polar orthorhombic (Pca21) ZrO2 with Al on 6.25% of the cation sites and compensating vacancies on 1.56% of the O sites, (001) film at +1% biaxial strain, one quasi-random Zr30Al2O63 cell
functional: DFT (r2SCAN)
remark: not checked against measurements; the polar phase is strongly distorted
average clamped static dielectric constant: 29.9
ε_⊥ (static, normal to the film plane, fixed strain): 36.1
average high-frequency dielectric constant ε_∞: 4.90
long-axis (a) static dielectric constant, strain-clamped: 21.6
b-axis static k value at fixed strain: 32.0
κ along the polar axis c (static, fixed strain): 36.1

monoclinic Hf0.75Zr0.25O2 (P21/c) missing 4.69% of its O atoms, with the resulting vacancies uncompensated, zero external stress, random alloy modelled by one Hf24Zr8O61 SQS
functional: DFT (r2SCAN)
remark: not checked against measurements
average clamped static dielectric constant: 18.5
average high-frequency dielectric constant ε_∞: 5.28
ε_min^S (static, smallest principal value): 15.2
median principal value of the static relative permittivity tensor, constant strain: 19.2
largest eigenvalue of the static dielectric tensor at fixed strain: 21.1

tetragonal polymorph of HfO2 (P42/nmc), coherent with the (001) plane of the polar phase at 0% biaxial strain, in its own most stable orientation
functional: DFT (LDA)
remark: the same calculation in r2SCAN+rVV10 missed its lab check; functionals disagree widely
average clamped static dielectric constant: 66.6
zero-frequency out-of-plane permittivity, strain-clamped, with in-plane fourfold axis: 93.1
ε_min^S (static, smallest principal value): 17.7
median principal value of the static relative permittivity tensor, constant strain: 89.1
largest eigenvalue of the static dielectric tensor at fixed strain: 93.1

Sr-doped tetragonal (P42/nmc) Hf0.5Zr0.5O2 with Sr on 6.25% of cation sites and compensating vacancies on 3.12% of O sites, zero external stress, random alloy modelled by one Hf15Zr15Sr2O62 SQS
functional: DFT (r2SCAN)
remark: the same calculation in r2SCAN+rVV10 missed its lab check; the tetragonal cell is distorted, and is tetragonal only on average
average clamped static dielectric constant: 32.6
ε_min^S (static, smallest principal value): 28.2
median principal value of the static relative permittivity tensor, constant strain: 31.6
largest eigenvalue of the static dielectric tensor at fixed strain: 38.0

rutile TiO2 with 3 Sc for Ti and 1 interstitial Sc in 12 formula units, lowest arrangement found, stress-free, space group P1, the ideal rutile cell's axes a ≤ b, single domain at 0 K and fixed strain
functional: r2SCAN+rVV10 with PBEsol's Born charges and ε∞
remark: this method missed its lab check; the rutile cell can't hold a distortion that may lower it; undoped rutile TiO2 comes out much too soft
average static permittivity ⟨ε_s⟩: 60.4
ε_a(0): 46.9
b-axis static k value: 58.8
static ε_r along c: 75.6

m-phase ZrO2 (P21/c) with a cerium content of 6.25% of all cations, ε_xx = ε_yy = -3% referred to the polar phase's (111) plane, this phase's own lowest-energy orientation, one SQS realization, Zr30Ce2O64
functional: r2SCAN+rVV10
remark: not checked against measurements
average clamped static dielectric constant: 21.4
low-frequency clamped dielectric constant normal to the film, long axis at about 55° and twofold axis at about 55° to the normal, normal within its acute angle: 23.0
average high-frequency dielectric constant ε_∞: 5.08
ε_min^S (static, smallest principal value): 17.0
median principal value of the static relative permittivity tensor, constant strain: 21.7
largest eigenvalue of the static dielectric tensor at fixed strain: 25.5

polar orthorhombic (Pca21) ZrO2 with La on 12.5% of the cation sites and compensating vacancies on 3.12% of the O sites, with the dopants clustered on neighbouring sites, stress-free, Zr28La4O62 cell
functional: hybrid DFT (HSE06)
remark: the polar phase is strongly distorted; the cell is held, and may deform if free
average clamped static dielectric constant: 40.0
long-axis (a) static dielectric constant, strain-clamped: 29.2
b-axis static k value at fixed strain: 32.7
κ along the polar axis c (static, fixed strain): 58.0

monoclinic (P21/c) HfO2 with Al on 6.25% of the cation sites and compensating vacancies on 1.56% of the O sites, clamped to the polar phase's (001) plane at -1% biaxial strain, in its own lowest orientation, one quasi-random Hf30Al2O63 cell
functional: DFT (LDA)
remark: not checked against measurements
average clamped static dielectric constant: 17.2
zero-frequency out-of-plane permittivity, strain-clamped, with the long axis along the film normal and an in-plane twofold axis: 15.0
average high-frequency dielectric constant ε_∞: 4.91
ε_min^S (static, smallest principal value): 14.5
median principal value of the static relative permittivity tensor, constant strain: 18.4
largest eigenvalue of the static dielectric tensor at fixed strain: 18.8

ZrO2, polar orthorhombic phase (Pca21), (101) growth plane, -3% biaxial strain
functional: DFT (LDA)
remark: not checked against measurements
average clamped static dielectric constant: 23.3
ε_⊥ (static, normal to the film plane, fixed strain): 24.6
average high-frequency dielectric constant ε_∞: 5.52
long-axis (a) static dielectric constant, strain-clamped: 20.5
b-axis static k value at fixed strain: 23.4
κ along the polar axis c (static, fixed strain): 25.9

rutile TiO2, (110) film strained 25% of the way to the lattice of IrO2, space group Cmm2, the ideal rutile cell's axes a ≤ b, single domain at 0 K and fixed strain
functional: DFT-PBEsol
remark: the same calculation in r2SCAN+rVV10 missed its lab check; functionals disagree on whether it's polar; the cell is polar, so this may be a frozen ferroelectric's response; undoped rutile TiO2 comes out much too soft
average static permittivity ⟨ε_s⟩: 242
through-thickness static relative permittivity: 250
ε_a(0): 232
b-axis static k value: 232
static ε_r along c: 263

Ce-substituted Pca2₁ HfO2, 9.38% of cation sites, zero external stress, random alloy modelled by one Hf29Ce3O64 SQS
functional: DFT-PBEsol
average clamped static dielectric constant: 24.4
long-axis (a) static dielectric constant, strain-clamped: 21.5
b-axis static k value at fixed strain: 26.4
κ along the polar axis c (static, fixed strain): 25.2

monoclinic (P21/c) Hf0.5Zr0.5O2 with Ti on 6.25% of the cation sites, clamped to the polar phase's (111) plane at +3% biaxial strain, in its own lowest orientation, one quasi-random Hf15Zr15Ti2O64 cell
functional: r2SCAN+rVV10
remark: not checked against measurements
average clamped static dielectric constant: 21.5
static κ normal to the film at fixed strain, with the long axis about 55° and the 2-fold axis about 55° off the film normal and the normal in the obtuse angle: 21.8
average high-frequency dielectric constant ε_∞: 4.98
ε_min^S (static, smallest principal value): 17.0
median principal value of the static relative permittivity tensor, constant strain: 22.6
largest eigenvalue of the static dielectric tensor at fixed strain: 24.9

gallium-doped ZrO2, monoclinic P21/c polymorph, 6.25% cation-site substitution, 1.56% of O sites vacant as compensation, ε_xx = ε_yy = +2% referred to the polar phase's (111) plane, this phase's own lowest-energy orientation, one SQS realization, Zr30Ga2O63
functional: r2SCAN+rVV10
remark: not checked against measurements; functionals disagree widely
average clamped static dielectric constant: 35.1
static κ normal to the film at fixed strain, with the long axis about 55° and the 2-fold axis about 55° off the film normal and the normal in the obtuse angle: 40.9
ε_min^S (static, smallest principal value): 21.5
median principal value of the static relative permittivity tensor, constant strain: 22.6
largest eigenvalue of the static dielectric tensor at fixed strain: 61.2

yttrium-doped Hf0.5Zr0.5O2, monoclinic P21/c polymorph, 6.25% cation-site substitution, 1.56% of O sites vacant as compensation, ε_xx = ε_yy = -1% referred to the polar phase's (001) plane, this phase's own lowest-energy orientation, one SQS realization, Hf15Zr15Y2O63
functional: DFT (LDA)
remark: not checked against measurements
average clamped static dielectric constant: 17.5
zero-frequency out-of-plane permittivity, strain-clamped, with the long axis along the film normal and an in-plane twofold axis: 15.1
average high-frequency dielectric constant ε_∞: 5.07
ε_min^S (static, smallest principal value): 14.9
median principal value of the static relative permittivity tensor, constant strain: 18.4
largest eigenvalue of the static dielectric tensor at fixed strain: 19.3

scandium-doped ZrO2, monoclinic P21/c polymorph, 6.25% cation-site substitution, 1.56% of O sites vacant as compensation, ε_xx = ε_yy = -1% referred to the polar phase's (111) plane, this phase's own lowest-energy orientation, one SQS realization, Zr30Sc2O63
functional: DFT (r2SCAN)
remark: not checked against measurements; the monoclinic phase is strongly distorted
average clamped static dielectric constant: 24.5
low-frequency clamped dielectric constant normal to the film, long axis at about 55° and twofold axis at about 55° to the normal, normal within its acute angle: 22.3
average high-frequency dielectric constant ε_∞: 4.80
ε_min^S (static, smallest principal value): 17.3
median principal value of the static relative permittivity tensor, constant strain: 23.8
largest eigenvalue of the static dielectric tensor at fixed strain: 32.4

Y-doped tetragonal (P42/nmc) ZrO2 with Y on 18.8% of cation sites and compensating vacancies on 4.69% of O sites, zero external stress, random alloy modelled by one Zr26Y6O61 SQS
functional: DFT (r2SCAN)
remark: the same calculation in r2SCAN+rVV10 missed its lab check; the tetragonal cell is distorted, and is tetragonal only on average; nearer to cubic than to tetragonal
average clamped static dielectric constant: 33.1
ε_min^S (static, smallest principal value): 29.8
median principal value of the static relative permittivity tensor, constant strain: 32.6
largest eigenvalue of the static dielectric tensor at fixed strain: 37.0

polar orthorhombic (Pca21) ZrO2 with Gd on 12.5% of the cation sites, Ge on 6.25% of the cation sites and compensating vacancies on 3.12% of the O sites, stress-free, one quasi-random Zr26Gd4Ge2O62 cell
functional: r2SCAN+rVV10
remark: the polar phase is strongly distorted
average clamped static dielectric constant: 31.5
long-axis (a) static dielectric constant, strain-clamped: 21.7
b-axis static k value at fixed strain: 28.2
κ along the polar axis c (static, fixed strain): 44.7

Sr-doped tetragonal (P42/nmc) Hf0.5Zr0.5O2 with Sr on 3.12% of cation sites and compensating vacancies on 1.56% of O sites, ε_xx = ε_yy = -3% referred to the polar phase's (111) plane, this phase's own lowest-energy orientation, one SQS realization, Zr16Hf15SrO63
functional: DFT (r2SCAN)
remark: the same calculation in r2SCAN+rVV10 missed its lab check; the tetragonal cell is distorted, and is tetragonal only on average
average clamped static dielectric constant: 23.4
clamped static out-of-plane κ for a fourfold axis about 55° to the film normal: 21.1
ε_min^S (static, smallest principal value): 17.7
median principal value of the static relative permittivity tensor, constant strain: 24.4
largest eigenvalue of the static dielectric tensor at fixed strain: 28.1

tetragonal HfO2 in P42/nmc with Al at 6.25% of the cation sites, compensating O vacancies at 1.56% and non-compensating O vacancies at 1.56% of the O sites, zero external stress, random alloy modelled by one Hf30Al2O62 SQS
functional: hybrid DFT (HSE06)
remark: the same calculation in r2SCAN+rVV10 missed its lab check; the tetragonal cell is distorted, and is tetragonal only on average; the cell is held, and may deform if free
average clamped static dielectric constant: 27.7
ε_min^S (static, smallest principal value): 20.3
median principal value of the static relative permittivity tensor, constant strain: 29.6
largest eigenvalue of the static dielectric tensor at fixed strain: 33.1

m-phase HfO2 (P21/c) containing yttrium at 3.12% and niobium at 3.12% of all cations, zero external stress, random alloy modelled by one Hf30YNbO64 SQS
functional: DFT (LDA)
average clamped static dielectric constant: 17.9
ε_min^S (static, smallest principal value): 14.5
median principal value of the static relative permittivity tensor, constant strain: 18.6
largest eigenvalue of the static dielectric tensor at fixed strain: 20.6

Pca2_1 ZrO2:(Gd,Si) with 6.25% Gd and 3.12% Si on the cation sublattice and 1.56% charge-compensating V_O on the O sublattice, zero external stress, random alloy modelled by one Zr29Gd2SiO63 SQS
functional: r2SCAN+rVV10
average clamped static dielectric constant: 27.5
long-axis (a) static dielectric constant, strain-clamped: 21.7
b-axis static k value at fixed strain: 28.0
κ along the polar axis c (static, fixed strain): 32.8

perovskite-type SrZrO3, (111) film at 0% biaxial strain, space group Pnma, pseudocubic axes a ≤ b ≤ c, single domain at 0 K and fixed strain
functional: DFT (LDA)
remark: not checked against measurements
average static permittivity ⟨ε_s⟩: 33.6
through-thickness static relative permittivity: 34.5
ε_a(0): 35.2
b-axis static k value: 32.7
static ε_r along c: 32.7

tetragonal (P42/nmc) Hf0.75Zr0.25O2 with Ga on 6.25% of the cation sites and compensating vacancies on 1.56% of the O sites, stress-free, one quasi-random Hf23Zr7Ga2O63 cell
functional: DFT (LDA)
remark: the same calculation in r2SCAN+rVV10 missed its lab check; the tetragonal cell is distorted, and is tetragonal only on average; the cell is held, and may deform if free; functionals disagree widely
average clamped static dielectric constant: 31.1
ε_min^S (static, smallest principal value): 20.1
median principal value of the static relative permittivity tensor, constant strain: 30.1
largest eigenvalue of the static dielectric tensor at fixed strain: 43.0

tetragonal (P42/nmc) ZrO2 with Sc on 12.5% of the cation sites and Ta on 12.5% of the cation sites, stress-free, one quasi-random Zr24Sc4Ta4O64 cell
functional: r2SCAN+rVV10
remark: this method missed its lab check
average clamped static dielectric constant: 50.4
ε_min^S (static, smallest principal value): 20.3
median principal value of the static relative permittivity tensor, constant strain: 55.9
largest eigenvalue of the static dielectric tensor at fixed strain: 75.1